First-principles data

Ag6AsPO8 (R3) (-4.5% biaxial strain in the (10-10) plane, other dimensions held) was studied in r²SCAN (remark: doubtful), where its energy relative to the unstrained structure equals 34.27 meV atom⁻¹.
La4PTe3 (R-3m) was studied in r²SCAN, where its volume per atom equals 32.5 A^3/atom.
TiNb7 (P4/mmm) was studied in SevenNet-l3i5 (machine-learned potential), where its C11 equals 178.0 GPa, its C12 equals 179.7 GPa, its C13 equals 144.5 GPa, its C33 equals 206.5 GPa and its C44 equals -2.71 GPa.
Within r²SCAN, CdPb3SSe3 (Imm2) (Imm2 order with 50% unlike pairs) is found to have a strong-absorption onset (α = 10 μm⁻¹) of 1.852 eV, a reflectance at 589 nm of 44.56 %, an index of refraction n for 589 nm light of 4.835, a k at 589 nm of 0.915, an index of refraction n for 193 nm light of 0.981 and a k at 193 nm of 1.668.
Within r²SCAN, TaV2Si6 (C222) (at 5 GPa) is found to have an a-axis lattice constant of 4.611 Å, a b-axis length of 7.916 Å, a cell length c of 6.358 Å, a volumetric mass density of 6.458 g/cm3, a mean nearest-neighbour distance of 2.469 Å and a shortest bond length from Ta to its first coordination sphere of 2.566 Å.
Within CHGNet 0.3.0 (machine-learned potential), PbVNO2 (P4/mmm) is found to have a volume per atom of 12.0 A^3/atom.
CaLa2SiO6 (R-3) was studied in GGA-PBEsol, where its Debye temperature (elastic) equals 443.1 K.
Within GGA-PBEsol, Hf3NbO8 (Cmmm) is found to have a formation energy of -3.31 eV per atom.